Computed values

According to MS2, HfMoNb [P3m1] (remark: doubtful: it includes the strain energy of another functional's geometry) has an E_f of -0.01 eV/atom.

According to r2SCAN, Cr4Cu3LuO12 [Im-3, cubic] (remark: doubtful) has an E_f of -1.99 eV/atom.